{"formula": "NiMo2", "sg": "Fm-3m", "xc": "PET-OMat-S (machine-learned potential)", "lowest Γ-point phonon frequency excluding acoustic modes (imaginary reported as negative) [cm^-1]": 162.6}
{"formula": "TiAl (titanium aluminide)", "sg": "P-6m2", "case": "-3% biaxial strain parallel to (0001), zero out-of-plane strain", "xc": "DFT (LDA)", "lowest Γ-point phonon frequency excluding acoustic modes (imaginary reported as negative) [cm^-1]": 188.8}
{"formula": "Tl2CdGeTe4", "sg": "I-42m", "case": "[001] axis strained uniaxially by +2%", "xc": "DFT-PBEsol", "remark": "doubtful", "lowest Γ-point phonon frequency excluding acoustic modes (imaginary reported as negative) [cm^-1]": -45.68}
{"formula": "ordered AlAs0.75Sb0.25", "sg": "R3m", "xc": "DFT-PBEsol", "lowest Γ-point phonon frequency excluding acoustic modes (imaginary reported as negative) [cm^-1]": 45.86}
{"formula": "BaLaAu10", "sg": "Pmmm", "xc": "PET-MAD-S 1.6 (machine-learned potential)", "lowest Γ-point phonon frequency excluding acoustic modes (imaginary reported as negative) [cm^-1]": 23.53}
{"formula": "Zn4S3Se", "sg": "R3m", "xc": "DFT-PBE", "lowest Γ-point phonon frequency excluding acoustic modes (imaginary reported as negative) [cm^-1]": 52.98, "ε_∞ (isotropic average)": 6.271, "n_avg (long-wavelength limit, mean over directions)": 2.504}
{"formula": "Sr2ZrSnO6", "sg": "I4/m", "case": "+1.6% [001] uniaxial strain, lateral dimensions fixed", "xc": "DFT-PBEsol", "lowest Γ-point phonon frequency excluding acoustic modes (imaginary reported as negative) [cm^-1]": -66.51, "ε_∞ (isotropic average)": 4.394, "n_avg (long-wavelength limit, mean over directions)": 2.096, "Δn (n_e − n_o)": 0.032}
{"formula": "FeSi-type RuSi", "sg": "P213", "xc": "DFT-PBE", "lowest Γ-point phonon frequency excluding acoustic modes (imaginary reported as negative) [cm^-1]": 158.4}